HSE06 ΔSCF on r2SCAN+rVV10 geometries run on amorphous SiO2 with a surface OH density of 4.1 nm⁻², C atom (bonded to H, O and 2 C; one of 4 alike) of intact adsorbed Hf(OiPr)4, coverage 0.34 per nm² (remark: its lab check passed, but had no case like this; one small patch, and a learned potential made the glass; the surface is metastable, as it has a lower form; at best metastable, as a reacted form is lower) finished: C 1s binding energy (referenced to the vacuum level of the adsorbate-free surface, calibrated to one measured line) = 291.60 eV
HSE06 ΔSCF on r2SCAN+rVV10 geometries run on hydroxylated m-HfO2(-111) with terminal and bridging OH coverages of 2.3 and 2.3 nm⁻², C atom (bonded to H and 2 C) of intact adsorbed 2,2,6,6-tetramethyl-3,5-heptanedione (enol), coverage 0.57 per nm² (remark: its lab check passed, but had no case like this; at best metastable, as a reacted form is lower) finished: C 1s binding energy (referenced to the vacuum level of the adsorbate-free surface, calibrated to one measured line) = 289.97 eV
r2SCAN ΔSCF on r2SCAN+rVV10 geometries run on (OH + H)/Si(100)-(2×1) (one pair per dimer, all OH on one side of the row), C atom (in a molecule with no bond to the surface; bonded to 3 H and Si; one of 3 alike) of intact adsorbed SiMe3(OEt), coverage 0.85 per nm² (remark: its lab check passed, but had no case like this; the surface is metastable, as it has a lower form) finished: C 1s binding energy (referenced to the vacuum level of the adsorbate-free surface, calibrated to one measured line) = 289.51 eV
RPBE ΔSCF on r2SCAN+rVV10 geometries run on bare Cu(100), C atom (bonded to 3 H and C) of intact adsorbed EtSH, coverage 0.99 per nm² (remark: its lab check passed, but had no case like this; the hole is probably overscreened in this small cell) finished: C 1s binding energy (referenced to the Fermi level, calibrated to one measured line) = 285.59 eV